- B2 ScCd: r²SCAN density ρ 5.98 g/cm^3, formation energy with respect to competing phases -66 meV per atom, atomization energy per atom 2.87 eV per atom, density of states at the Fermi level 0.81 per eV per atom